The reaction N-H* + Sn(NMe2)4 → N-Sn(NMe2)3* + HNMe2 (first ligand exchange) on Si(100)-(2×1):NH2,H (1 NH2 + 1 H per dimer, all NH2 on one side of the row) (1.18 nm² supercell) was studied in r²SCAN+rVV10 (remark: its k-points omit Γ, so the gap may be too wide), where its highest occupied level of the slab (before the step, relative to vacuum) equals -4.53 eV, its lowest unoccupied level of the slab (before the step, relative to vacuum) equals -3.01 eV and its highest occupied level of the slab (after the step, with any gaseous product gone, relative to vacuum) equals -4.04 eV.
The reaction (O)2Zr(NMe2)2* + H2O → (O)2Zr(NMe2)(OH)* + HNMe2 (co-reactant's ligand exchange; following O-H* + Zr(NMe2)4 → O-Zr(NMe2)3* + HNMe2 and then O-H* + O-Zr(NMe2)3* → (O)2Zr(NMe2)2* + HNMe2; the grafted Zr is bonded to two O and one OH of the surface) on OH-terminated amorphous SiO2 (4.1 OH nm⁻²) (1.45 nm² supercell) was studied in r²SCAN+rVV10 (remark: one patch of a glass that a learned potential made), where its highest occupied level of the slab (after the step, with any gaseous product gone, relative to vacuum) equals -5.70 eV, its lowest unoccupied level of the slab (after the step, with any gaseous product gone, relative to vacuum) equals -1.53 eV and its change in the cell's outward dipole (after the step, with any gaseous product gone, from the surface before the step) equals 0.01 e Å.
Within r²SCAN+rVV10, the etch step (*N)3SiF + HF(g) + H2O(g) → (*N)2SiF2 + *NH + H2O(g) (HF breaking the Si-N back bond, with H2O as the proton's relay) on β-Si3N4(10-10) with NH2 and NH coverages of 4.5 and 4.5 nm⁻² (1.32 nm² surface cell) is found to have a highest occupied level of the slab (before the step, relative to vacuum) of -5.01 eV, a lowest unoccupied level of the slab (before the step, relative to vacuum) of -0.74 eV, a highest occupied level of the slab (after the step, with any gaseous product gone, relative to vacuum) of -4.94 eV and a lowest unoccupied level of the slab (after the step, with any gaseous product gone, relative to vacuum) of -0.75 eV.
The etch step COF2(g) → COF (on 1 In and 1 O) + F (on 2 In), with the surface's In-O parted (COF2 breaking its C-F bond) on bare bixbyite In2O3(111) (1.78 nm² cell) was studied in r²SCAN+rVV10, where its highest occupied level of the slab (before the step, relative to vacuum) equals -6.52 eV, its lowest unoccupied level of the slab (before the step, relative to vacuum) equals -5.13 eV and its change in the cell's outward dipole (with the products adsorbed, from the surface before the step) equals -0.24 e Å.
The etch step (*GeH)(*Si)2Si(OH) + HF(g) + H2O(g) → (*GeH)(*Si)SiF(OH) + *SiH + H2O(g) (HF breaking the Si-Si back bond, with H2O as the proton's relay) on dimer-reconstructed (100) face of Si0.5Ge0.5 with OH bound to each dimer's silicon atom and H to its germanium partner, alternating sides along the row (scission of the 2.35 Å bond at the Si center initially coordinated by one O (1.66 Å), two Si (2.35, 2.36 Å) and one Ge (2.47 Å), 1.22 nm² cell) was studied in r²SCAN+rVV10 (remark: its k-points omit Γ, so the gap may be too wide; one random arrangement of the alloy; other bonds change too), where its highest occupied level of the slab (after the step, with any gaseous product gone, relative to vacuum) equals -4.85 eV and its lowest unoccupied level of the slab (after the step, with any gaseous product gone, relative to vacuum) equals -3.20 eV.
Within r²SCAN+rVV10, the reaction N-H* + AlH3(NMe3) → N-AlH2(NMe3)* + H2 (first ligand exchange) on AlN(10-10) passivated with one NH2 group per top-layer Al and one H atom per top-layer N (0.93 nm² supercell) is found to have a highest occupied level of the slab (before the step, relative to vacuum) of -5.28 eV and a lowest unoccupied level of the slab (before the step, relative to vacuum) of -1.14 eV.
Within r²SCAN+rVV10, the etch step (*Ge)2(*GeH)Ge(OCH3) + HCl(g) → (*Ge)2GeCl(OCH3) + *GeH2 (HCl breaking the Ge-Ge dimer bond) on germanium (100) surface in the 2×1 reconstruction with one hydrogen atom at each end of every dimer (1.28 nm² surface cell) (remark: its k-points omit Γ, so the gap may be too wide) is found to have a highest occupied level of the slab (before the step, relative to vacuum) of -5.00 eV and a lowest unoccupied level of the slab (before the step, relative to vacuum) of -3.62 eV.
Within r²SCAN+rVV10, the etch step HCl(g) → Cl (on 1 Cu) + H (on 1 O), with the surface's Cu-Cu formed, and Cu-Cu parted (HCl splitting its H-Cl bond, starting over Cu and O) on unpassivated Cu2O(111) surface (1.24 nm² surface cell) (remark: the surface is metastable, as it has a lower form) is found to have a highest occupied level of the slab (before the step, relative to vacuum) of -5.20 eV, a lowest unoccupied level of the slab (before the step, relative to vacuum) of -4.31 eV and a change in the cell's outward dipole (with the products adsorbed, from the surface before the step) of -0.06 e Å.